Computed values

PET-MAD-S 1.6 (machine-learned potential) predicts that Al5PAs4 (space group Cm) has a formation energy of -0.64 eV/atom.